Calculated properties

polar orthorhombic HfO$_2$ (No. 29), complex formed by Sc substituting for Hf and F substituting for O, charge +1, spin 1/2, on the O site with 3 Hf at a mean 2.10 Å, about C1 symmetry, nucleus: Hf with 7 O at 2.03 to 2.24 Å, 2.24 Å from the atom with the most spin by HSE06 hybrid DFT (remark: a lower, rearranged state exists; the electron may be partly the host's own; the isotropic part lacks core polarization) => ¹⁷⁷Hf HFC principal value A$_{ii}$ (lowest in magnitude) -14.2 MHz, ¹⁷⁷Hf HFC principal value A$_{ii}$ (second largest in magnitude) -15.4 MHz, ¹⁷⁷Hf HFC principal value A$_{ii}$ (greatest in magnitude) -16.7 MHz
H at an O vacancy near the interface of SiO$_2$ with Si-strained Si$_{0.75}$Ge$_{0.25}$(001), a-SiO$_2$ side of interface 1, d = 5.6 Å by HISS (remark: one site in one model; not checked against measurements) => passivation reaction energy E$_r$ (products minus reactants) using H$_2$ molecules as the reference, with the Fermi level halfway between the Si$_{0.75}$Ge$_{0.25}$ band edges 0.21 eV